DFT results

| formula | space group | system | functional | density of states within about 0.2 eV of the Fermi level [states/eV per atom] |
|---|---|---|---|---|
| Sc2Rh4ZnSn | R-3m | (10-10) surface, 6.4 Å film | PBEsol | 0.480 |
| Ag2 Mg2 Sn2 Sr1 | R-3m, #166 | - | HSE06 | 0.200 |